DFT results

* SSc2Te2 (Pbcn, No. 60): r²SCAN+rVV10 density 4.76 g/cm³, energy above competing phases 82 meV/atom, cohesive energy 4.92 eV/atom
* nickel tungstate (NiWO4) (P21212, No. 18): r²SCAN+U density 7.88 g/cm³
* Fe5Co3Ni2 intermetallic (P2/m, No. 10): r²SCAN density 8.33 g/cm³, energy above competing phases 40 meV/atom, cohesive energy 4.82 eV/atom, states at Fermi level 0.43 per eV per atom
* lead aluminum osmium oxide Pb2AlOsO6 (Fm-3m, No. 225): r²SCAN density 10.25 g/cm³, energy above competing phases 87 meV/atom, cohesive energy 5.12 eV/atom
* CaCdO3TeV (P21, No. 4): r²SCAN density 4.40 g/cm³, energy above competing phases 64 meV/atom, cohesive energy 4.92 eV/atom
* lithium tantalum oxide Li2TaO3 (Ama2, No. 40): r²SCAN density 7.31 g/cm³, energy above competing phases 8 meV/atom, cohesive energy 5.93 eV/atom
* Ba2BiCoO5 (I4/mmm): r²SCAN+U density 7.25 g/cm³, energy above competing phases 65 meV/atom
* tantalum vanadium boride Ta4V5B8 (I4/m, No. 87): r²SCAN density 10.00 g/cm³, energy above competing phases 99 meV/atom, cohesive energy 6.94 eV/atom, states at Fermi level 0.26 per eV per atom
* NiSc2O4 (Cmc21): r²SCAN+U density 4.82 g/cm³, energy above competing phases 84 meV/atom
* AgBSe3Zn (P63/m, No. 176): r²SCAN+rVV10 density 5.14 g/cm³, energy above competing phases 216 meV/atom, cohesive energy 3.38 eV/atom
* BaFeSn (P-1): r²SCAN density 5.67 g/cm³, energy above competing phases 63 meV/atom, cohesive energy 3.82 eV/atom, states at Fermi level 0.45 per eV per atom
* VF4 (I4/mmm): r²SCAN+U+rVV10 density 3.60 g/cm³, energy above competing phases -35 meV/atom [measured: VF4 (P21/m): density = 3.15 g/cm³]
* AsSc3Se6 (P63/mcm, No. 193): r²SCAN+rVV10 density 4.61 g/cm³, energy above competing phases 117 meV/atom, cohesive energy 4.59 eV/atom
* MgZrIrAl intermetallic (F-43m, No. 216): r²SCAN density 8.41 g/cm³, energy above competing phases 52 meV/atom, cohesive energy 5.25 eV/atom
* Fe7Te2I10 (C2/m): r²SCAN+U+rVV10 density 4.83 g/cm³, energy above competing phases 96 meV/atom
* dicalcium stannide (Ca2Sn) (Pnma, No. 62): r²SCAN density 3.45 g/cm³, cohesive energy 3.24 eV/atom [measured: density = 3.47 g/cm³ (single crystal, 273 K)]